DFT results

With GGA-PBEsol, we obtain for CuSnSiP3 [Cm] a volume of 19.8 Å³/atom. With GGA-PBEsol, we obtain for ZrSnO4 [P-421m] a volume of 12.5 Å³/atom. With PET-OMat-S (machine-learned potential), we obtain for PdPtB [P2/m] (+1.5% biaxial strain in the (001) plane) a volume of 13.2 Å³/atom. With rev-vdW-DF2, we obtain for WTi2Se6 (tungsten titanium selenide) [P-6m2] a volume of 21.9 Å³/atom.